Calculated properties

low-cristobalite SiO$_{2}$(101) (single-silanol coverage: 4.9 nm⁻²), band of the antisymmetric C-H stretch of CH3 bonded to Al (4 modes per cell) at the reacting site after the step Hf-O-H* + AlMe3 → Hf-O-AlMe2* + CH4 (earlier: HfCl4 binds at O-H and loses Cl as HCl, then H2O replaces the grafted group's Cl with OH, releasing HCl (three times)), lateral cell size 1.6 nm²; GGA-PBEsol (remark: not checked against measurements; the product may have lower forms); infrared intensity (per cell, field normal to the surface) 11 km/mol
a-GaZnO (Ga:Zn = 2:1), Ga atom (bonded to 4 O; 3.22 Å from the defect) at interstitial H (charge -1; as H on metal; nearest metals Ga at 1.6 Å, Zn at 1.8 Å, Ga at 3.0 Å, Ga at 3.1 Å and Ga at 3.2 Å); LAK on r2SCAN geometries (remark: such values missed their lab check; a learned potential made the glass; usually not the lowest form at this charge; includes a lasting rearrangement of the glass); quadrupole coupling C_Q of ⁷¹Ga 15.7 MHz
Si(110) with one H on each top Si atom, etch step (*Si)(*SiH)2SiI + I(g) → (*SiH)2SiI2 + *Si• (I• breaking the Si-Si back bond), lateral cell area of 1.25 nm²; HSE06-D3(BJ)//r2SCAN+rVV10 with a ωB97M-V cluster correction (remark: r2SCAN+rVV10 missed its lab check on barriers; semilocal DFT tends to lower or remove radicals' barriers); activation barrier (from the adsorbed state) 0.91 eV; reverse barrier 0.78 eV
substitutional B at the Si dangling-bond position (2 Si + 1 O back bonds) near HfSiO$_{4}$/Si(001), in the silicon, 0.7 Å away from interface 1 with HfSiO$_{4}$, top (001) face; HSE (remark: one site in one model; one charge is only metastable; includes a wider rearrangement of the stack; the carrier is trapped on other atoms nearby; this method missed its lab check); transition level above valence band of Si (+2/+1) -0.03 eV
InAs (No. 216), under (110)[1-10] shear, all other stress components relaxed; HSE06 on r2SCAN geometries (remark: on a coarse k-mesh that may miss the band edges); band gap (at r2SCAN's highest stress) 0.00 eV
monoclinic HfO$_{2}$, tungsten–calcium complex (WHf–CaHf), charge 0, atom: O with 1 W at 1.83 Å, 1 Hf at 2.19 Å and 1 Ca at 2.42 Å, 1.8 Å from the defect; HSE06 ΔSCF on r2SCAN geometries (remark: such values missed their lab check); core-level O 1s binding-energy shift (relative to the same site in the perfect crystal) 0.71 eV; core-level O 1s binding-energy shift (relative to the mean over O's sites in the perfect crystal) 0.45 eV
cluster of 2 Co atoms on the clean rutile TiO$_{2}$(110) surface, most favorable adsorption geometry found, cluster unreacted with the surface; rev-vdW-DF2 (remark: the same calculation in r2SCAN+rVV10 missed its lab check; an atom lies within the surface; the lowest form lies wholly beneath the top layer; depends on the slab's thickness); binding energy per atom against isolated adatoms (positive if bound) -0.12 eV; energy to detach one atom as an isolated adatom -0.24 eV; energy per atom relative to the bulk metal 2.00 eV; binding energy per atom against free atoms (positive if bound) 3.18 eV
t-Hf$_{0.5}$Zr$_{0.5}$O$_{2}$ (P42/nmc) with 1.56% C on the anion sites and 1.56% compensating O vacancies (per O site), 0 GPa, Hf$_{16}$Zr$_{16}$CO$_{62}$ quasirandom supercell, single configuration; r2SCAN+rVV10 (remark: the cell is held, and may deform if free); effective polar phonon frequency 191 cm-1